Computed values

Compound & Space group & Case & Theory & Remark & γ_surf [J/m^2] \\
\hline
IrIn & C2/m, No. 12 & (11-1) slab & r2SCAN meta-GGA & - & 1.37 \\
NbXe8I7F56 & I4, No. 79 & (103) slab & r2SCAN+rVV10 & perhaps lowered by a distortion & 0.14 \\
Cu5Cr2O10 & P-1, No. 2 & (001) slab & r2SCAN+U+rVV10 & - & 0.46 \\
HfAu3 & Pmmn, No. 59 & (011) slab & r2SCAN meta-GGA & - & 1.28 \\
Mg2TeS & I-42d, No. 122 & (110) slab & r2SCAN+rVV10 & - & 0.59 \\
tristrontium silicate & P4/ncc, No. 130 & (111) slab & r2SCAN meta-GGA & - & 1.11 \\
Ba2ZnS3 & Pnma, No. 62 & (012) slab & r2SCAN meta-GGA & - & 0.47 \\
AgZnInTe3 & C2221, No. 20 & (101) slab & r2SCAN+rVV10 & - & 0.40 \\
PtAsS & P213, No. 198 & (100) slab & r2SCAN meta-GGA & - & 0.36 \\
Sr3AlGe2 & Pnma, No. 62 & (103) slab & r2SCAN meta-GGA & - & 0.66 \\
Zr3Sn4Sb2 & C2, No. 5 & (001) slab & r2SCAN meta-GGA & - & 1.17 \\
YMnAl & Imma, No. 74 & (211) slab & r2SCAN meta-GGA & - & 1.43 \\
Sr3Pd2Cu & Pnma, No. 62 & (201) slab & r2SCAN meta-GGA & - & 0.61 \\
KGe3Te4 & Cmmm, No. 65 & (201) slab & r2SCAN+rVV10 & perhaps lowered by a distortion & 0.19 \\
SmFe4Co & P-6m2, No. 187 & (10-10) slab & r2SCAN meta-GGA & - & 1.85 \\
Mn8Si & Fmm2, No. 42 & (133) slab & r2SCAN meta-GGA & - & 1.58 \\
In3SiCN3 & Pm, No. 6 & (013) slab & r2SCAN meta-GGA & - & 1.64 \\
Sc2Ti3Ge4 & P21/c, No. 14 & (11-3) slab & r2SCAN meta-GGA & - & 1.67 \\
Mo3Al2N & P4132, No. 213 & (210) slab & r2SCAN meta-GGA & - & 2.02 \\
Bi31RhO32Se16 & P4mm, No. 99 & (001) slab & r2SCAN meta-GGA & - & 0.35 \\
Cs2HfSe3 & Cmcm, No. 63 & (112) slab & r2SCAN+rVV10 & perhaps lowered by a distortion & 0.38 \\
SrMo2O5(SeO3)2 & P-1 & (100) surface & r2SCAN meta-GGA & - & 0.07 \\
Hf6PtSn2 & P-62m & (10-10) surface & r2SCAN meta-GGA & - & 1.87 \\
TaGa2 & Cmmm, No. 65 & (511) slab & r2SCAN meta-GGA & - & 1.18 \\